First-principles data

At the rev-vdW-DF2 level, c-C(CCH2)CHCH(O)CHCHCH/Mo(111) shows a minimum adsorbate–surface C–Mo distance of 2.23 Å, a minimum adsorbate–surface O–Mo distance of 2.13 Å, a longest carbon-carbon bond length in the adsorbate of 1.50 Å and a d_C–O of the adsorbed species of 1.47 Å.
According to r2SCAN+rVV10, CF2 on free-standing monolayer MoS2 with 1/16 of the top-layer S atoms removed (0.72 intact molecules per nm²) has a shortest C-Mo bond length between adsorbate and surface of 2.21 Å, a shortest F-Mo bond length between adsorbate and surface of 2.20 Å and a maximum adsorption-induced C–F bond length change of 0.129 Å.
At the rev-vdW-DF2 level, CHCHCHCHCH surface species on a Mo5Si3(110) slab with silicon termination shows a minimum adsorbate–surface C–Mo distance of 2.15 Å, a minimum adsorbate–surface C–Si distance of 1.94 Å and a longest carbon-carbon bond length in the adsorbate of 1.49 Å.
According to rev-vdW-DF2, acetic acid adsorbed on bare β-Mo2N(001) (0.69 intact molecules per nm²) (remark: the surface is metastable, as it has a lower form) has a shortest C-Mo bond length between adsorbate and surface of 2.28 Å.
At the rev-vdW-DF2 level, CH3NCH2 surface species on a Mo3Si(110) slab with silicon termination shows a minimum adsorbate–surface C–Mo distance of 2.26 Å, a minimum adsorbate–surface N–Si distance of 1.83 Å, a minimum adsorbate–surface N–Mo distance of 2.27 Å, a d_C–H of the adsorbed species of 1.10 Å and a longest C-N bond length in the adsorbate of 1.49 Å.